First-principles data

r2SCAN predicts that the Pt-Au compound Pt3Au7 (Amm2, No. 38) has a density of 19.38 g cm⁻³, an average distance from each atom to its closest neighbor of 2.846 Å, a cell parameter a of 4.109 Å, a lattice constant b of 4.052 Å, a cell parameter along the c axis of 20.21 Å and an Au-site bond length averaged over the 12 nearest neighbours of 2.882 Å.
r2SCAN gives ZnAl2GeO6 (P4/mmm, No. 123) a density of 4.621 g cm⁻³, an average distance from each atom to its closest neighbor of 1.954 Å, a cell parameter a of 3.666 Å, a cell parameter along the c axis of 7.700 Å and an Al-site bond length averaged over the 12 nearest neighbours of 2.654 Å.
r2SCAN gives the zinc aluminum tin nitride ZnAl2SnN4 (Pm, No. 6) a density of 5.122 g cm⁻³, an average distance from each atom to its closest neighbor of 1.919 Å, a cell parameter a of 5.280 Å, a lattice constant b of 3.237 Å, a cell parameter along the c axis of 5.579 Å and a conventional-cell β of 90.00 deg.
r2SCAN+rVV10 predicts that RhC4N2H4Br2 (Cmmm, No. 65) has a density of 3.519 g cm⁻³, an average distance from each atom to its closest neighbor of 1.432 Å, a cell parameter a of 6.851 Å, a lattice constant b of 12.37 Å and a Rh-site bond length averaged over the 2 nearest neighbours of 2.027 Å.
HSE06+D3 predicts that MoClI3 (P63mc, No. 186) has a density of 3.760 g cm⁻³, an average distance from each atom to its closest neighbor of 2.430 Å, a cell parameter a of 8.649 Å, a cell parameter along the c axis of 6.982 Å and a mean first-shell distance ⟨R⟩ for the Mo site of 2.222 Å.
r2SCAN gives CaPb2Te2Se (Immm, No. 71) a density of 6.728 g cm⁻³, an average distance from each atom to its closest neighbor of 3.129 Å, a cell parameter a of 4.491 Å, a lattice constant b of 6.404 Å, a cell parameter along the c axis of 13.54 Å and a Ca-site bond length averaged over the 6 nearest neighbours of 3.180 Å.
HSE06 gives CuAgAl2S3Te (P1, No. 1) (P1 order with 50% unlike pairs) a density of 4.156 g cm⁻³, an average distance from each atom to its closest neighbor of 2.319 Å, a cell parameter a of 6.828 Å, a lattice constant b of 6.876 Å and a cell parameter along the c axis of 8.181 Å.
r2SCAN predicts that AgCd6Sn (P4/mmm) has a density of 8.602 g cm⁻³, an average distance from each atom to its closest neighbor of 3.056 Å, a cell parameter a of 4.407 Å, a cell parameter along the c axis of 8.957 Å and a Cd-site bond length averaged over the 12 nearest neighbours of 3.134 Å.
HSE06+D3 predicts that AsTe2 (C2/m, No. 12) has a density of 5.958 g cm⁻³, an average distance from each atom to its closest neighbor of 2.654 Å, a cell parameter a of 17.19 Å, a lattice constant b of 4.104 Å, a cell parameter along the c axis of 13.08 Å and a conventional-cell β of 127.1 deg.
r2SCAN+rVV10 predicts that CSe2 (Pbcn, No. 60) (at 4 GPa) has a density of 4.168 g cm⁻³, an average distance from each atom to its closest neighbor of 1.688 Å and a shortest distance between carbon and a neighbouring atom of 1.688 Å.
HSE06 gives Cu2MgCl4 (I-42m) a density of 2.966 g cm⁻³, an average distance from each atom to its closest neighbor of 2.352 Å, a cell parameter a of 5.507 Å, a cell parameter along the c axis of 10.82 Å and a Mg-site bond length averaged over the 4 nearest neighbours of 2.350 Å.
r2SCAN predicts that Cu3Au-type Ni3Sn (+0.5% biaxial strain in the (001) plane) has a density of 9.687 g cm⁻³, an average distance from each atom to its closest neighbor of 2.610 Å, a shortest Ni–X distance (X in the first shell) of 2.610 Å, a maximum first-shell bond length around nickel of 2.623 Å and an ε⊥ (normal to the (001) plane) of -0.542 %.